Simulation summary

According to r²SCAN, hexagonal MgZn₃ in P6₃/mmc has an electron occupation of the 3d subshell per zinc atom of 10 and a barycentre of the filled part of the Zn 3d band referenced to the Fermi energy of -7.94 eV.
At the r²SCAN level, Ca2PdZn3Al4 in P-4m2 shows a zz component of the Ca electric-field-gradient tensor in its principal axis system of 0.76 ×10²¹ V/m², a (Vxx − Vyy)/Vzz at the Ca site of 0.60, a modulus of the calcium nuclear quadrupole coupling e²Qq/h of 0.755 MHz, a highest ν_NQR(Ca) of 0.156 MHz, a zz component of the Pd electric-field-gradient tensor in its principal axis system of -1.88 ×10²¹ V/m² and a (Vxx − Vyy)/Vzz at the Pd site of 0.00.
According to r²SCAN, trigonal Sc₂O₂Se in P3̄m1 has a mean net atomic charge of Sc from Bader analysis of 2.00 e, a mean net atomic charge of O from Bader analysis of -1.37 e and a mean net atomic charge of Se from Bader analysis of -1.26 e.
At the r²SCAN+rVV10 level, triclinic C₂₂H₂₄N₂O₆ in P1̄ shows an electron effective mass along [010] of 2.1 mₑ and an electron effective mass perpendicular to the bc plane of 18 mₑ.
At the r²SCAN level, monoclinic CrRuRh₄ in C2/m shows a plasma frequency ωp of 5.79 eV, a √⟨v_F²⟩ of 4.52 ×10⁵ m/s, a ρλ of 7.35 ×10⁻¹⁶ Ω m², a min. plasma freq. of 5.51 eV, a max. plasma freq. of 6.24 eV and a ρ × λ (best axis) of 6.63 ×10⁻¹⁶ Ω m².
At the r²SCAN shifted to the HSE06 gap level, K2BiF8 in C2/m shows a threshold energy for direct absorption of 1 per micrometer of 4.09 eV, a theoretical absorption threshold measured from the band-gap energy of 0.25 eV, a threshold energy for direct absorption of 10 per micrometer of 4.76 eV, an α_dir(589 nm) of 0.00 per μm and a theoretical maximum power conversion efficiency of a 0.5 μm thick solar cell from direct absorption of 0.0 %.
According to r²SCAN+rVV10, monoclinic CsPbCdCl₅ in C2/c has a shortest Cd–Cl bond length of 2.47 Å, a shortest Pb–Cl bond length of 2.77 Å and a shortest Cs–Cl bond length of 3.34 Å.
At the r²SCAN level, orthorhombic Pt₄AgZn₈ in Pmm2 shows a V/N of 15 A^3/atom.
According to r²SCAN, trigonal K₂OsF₆ in P3̄m1 has a me* (DOS) of 18 mₑ, a 300 K effective density of conduction-band states NC of 1.9e+21 per cm³, an energy offset of the next same-spin conduction band of 0.01 eV, a mh* (DOS) of 24 mₑ, an effective DOS Nv (T = 300 K) of 3e+21 per cm³ and an energy separation to the next valence band of the same spin of 0.57 eV.
At the r²SCAN level, tetragonal Ti₄SiB in P4/mcc shows a bulk modulus K of 158 GPa.
According to r²SCAN, tetragonal TaRh₅Ga₄ in P4/mmm has an unscreened free-electron (Drude) plasma energy of 4.56 eV, a lowest bare plasma energy over all polarisations of 4.05 eV, a position of the lowest plasmon resonance of 20.46 eV, a solar-weighted absorptance of an optically thick sample of 45 %, a fraction of daylight transmitted by a 10-nm-thick film of 25 % and a hyperbolic bandwidth of 0.00 eV.
At the r²SCAN level, tetragonal Cu₂PdGeS₄ in I4̄2m shows a formation energy of -0.3 eV atom⁻¹.
At the r²SCAN level, monoclinic BaSr₂F₇ in C2/m shows a bulk modulus K of 60 GPa.
According to r²SCAN, monoclinic PtAuZn₄ in C2/m has a formation energy of -0.3 eV atom⁻¹.
At the r²SCAN level, Pd2Cu5Al in Pbam shows an interband imaginary permittivity ε″ at 3 eV of 8.9 and an interband imaginary permittivity ε″ at 5 eV of 5.8.
At the r²SCAN level, tetragonal LaNiGa₃ in I4̄m2 shows an electron occupation of the 4s subshell per gallium atom of 1.0, a barycentre of the filled part of the Ga 4s band referenced to the Fermi energy of -6.94 eV, an electron occupation of the 4p subshell per gallium atom of 2.2 and a barycentre of the filled part of the Ga 4p band referenced to the Fermi energy of -3.16 eV.